Simulation summary

Compound  Space group  Functional  Result
monoclinic ordered Fr₂MgSe₀.₅S₁.₅  Cm, #8  r2SCAN  hole mass (harmonic mean over directions) 1.529 m_e; energy of mixing from Fr2MgS2 and Fr2MgSe2 in the Ibam structure 1.148 meV/atom
NaLi2AgI4  I-42m  r2SCAN  hole mass (harmonic mean over directions) 1.094 m_e